First-principles data

[r2SCAN+rVV10 on rescaled r2SCAN geometries] Ti2AlN (space group P63/mmc, #194), oxygen trapped by the titanium vacancy, oxygen with 3 Al and 1 Ti in its coordination shell (remark: not checked against measurements): binding energy of interstitial O to the vacancy (positive if they attract, without zero-point energy) = 0.17 eV, binding energy of interstitial O to the vacancy (positive if they attract, with zero-point energy from r2SCAN) = 0.16 eV